Calculated properties

CoCl2* + Zn* → CoCl* + ZnCl* on Co(0001); rev-vdW-DF2 (remark: the saddle is only one stage's, and another may be higher; DFT didn't follow the whole path; the saddle is mainly another motion than the bond's breaking); d(Co–Cl) at the transition state for the bond being cleaved: 5.01 angstrom; Cl–Zn distance in the transition state, forming bond: 2.12 angstrom; imaginary frequency of the transition state (magnitude, rigid slab): 30 cm^-1; net atomic Bader charges summed over the adsorbate in the transition state: -0.18 e; ΔZPE‡ (forward): -0.01 eV